DFT results

HSE06+D3 predicts that ClNbS3Se2W2 (Pm, monoclinic) has an atomic volume of 18.0 Å^3/atom.